Simulation summary

Within SCAN+rVV10, Cd2BaP2 [I4/mmm, no. 139] is found to have a formation energy of -0.64 eV/atom. Within SG4, Cd4Pt2InAl [P-6m2] is found to have a formation energy of -0.33 eV/atom. BaPdZn2 [R-3m, no. 166] was studied in DFT (r2SCAN), where its formation energy equals -0.46 eV/atom. YZrN2 [P4/mmm, no. 123] was studied in vdW-DF-cx, where its formation energy equals -2.17 eV/atom. Sb2S2Te [R3m] was studied in LAK (remark: doubtful: it includes the strain energy of another functional's geometry), where its formation energy equals -0.15 eV/atom. RbMg3ZnPAs2 [Pmm2, no. 25] was studied in LAK (remark: doubtful: it includes the strain energy of another functional's geometry), where its formation energy equals -0.66 eV/atom. GaBiS4 [Cmmm, no. 65] was studied in PBEsol+D3(BJ), where its formation energy equals -0.15 eV/atom. CaWSeO3 [P1] was studied in WC (remark: doubtful: it includes the strain energy of another functional's geometry), where its formation energy equals -2.08 eV/atom.